Simulation summary

Formula & Symmetry & Case & Theory & Result \\
\hline
calcium osmium antimonide CaOs4Sb12 & Im-3 & cell parameters taken from CaFe4Sb12 & GGA-PBEsol & mean distance to the nearest neighbour 2.611 Å; mean distance from the Os site to its 6 nearest neighbours 2.561 Å \\
zinc gallium aluminum oxide Zn2GaAl3O8 & Cm & cell parameters taken from Zn2InAl3O8 & r2SCAN meta-GGA & mean distance to the nearest neighbour 1.924 Å; mean distance from the Ga site to its 6 nearest neighbours 2.082 Å \\
iron cobalt carbide FeCoC & P2/m & +−+− spin arrangement & GGA-PBEsol & mean distance to the nearest neighbour 1.884 Å \\
Sb4Se3 & R-3m & cell parameters taken from Sb4S3 & r2SCAN+rVV10 & mean distance to the nearest neighbour 2.825 Å; mean distance from the Se site to its first shell of neighbours 2.870 Å \\
lutetium copper oxide LuCuO3 & Pbcm & +2.25% shear, axes [010] and [001] & r2SCAN meta-GGA & mean distance to the nearest neighbour 1.905 Å; shortest distance from Lu to its first shell of neighbours 2.244 Å; longest distance from Lu to its first shell of neighbours 2.472 Å \\
europium cobalt ruthenium silicide Eu2Co3RuSi4 & C222 & ε = +3% along [010], all other strain components zero & GGA-PBEsol & mean distance to the nearest neighbour 2.432 Å; shortest distance from Ru to its first shell of neighbours 2.328 Å; longest distance from Ru to its first shell of neighbours 2.328 Å \\
Ru3NiAl4 intermetallic & Cmmm & ε = +1.6% along [001], all other strain components zero & r2SCAN meta-GGA & mean distance to the nearest neighbour 2.551 Å; shortest distance from Ni to its first shell of neighbours 2.592 Å; longest distance from Ni to its first shell of neighbours 3.049 Å \\
SnHg3STe3 & P3m1 & cell parameters taken from SnCd3STe3 & GGA-PBEsol & mean distance to the nearest neighbour 2.760 Å; mean distance from the Hg site to its 4 nearest neighbours 2.820 Å \\
CaRh2O6 & P-31m & on the lattice of SrRh2O6 & r2SCAN meta-GGA & mean distance to the nearest neighbour 2.024 Å; mean distance from the Ca site to its 6 nearest neighbours 2.486 Å \\
Sr2Ti2As2OF2 & I4/mmm & cell parameters taken from Sr2Ti2Sb2OF2 & r2SCAN meta-GGA & mean distance to the nearest neighbour 2.423 Å; mean distance from the As site to its 4 nearest neighbours 2.749 Å \\
MnRu3Al2 intermetallic & P4/mmm & cell parameters taken from MnCo3Al2 & GGA-PBEsol & mean distance to the nearest neighbour 2.428 Å; mean distance from the Ru site to its first shell of neighbours 2.567 Å \\
Ni4Pd3In3 intermetallic & P2/m & cell parameters taken from Ni4Cu3In3 & r2SCAN meta-GGA & mean distance to the nearest neighbour 2.490 Å; mean distance from the Pd site to its first shell of neighbours 2.700 Å \\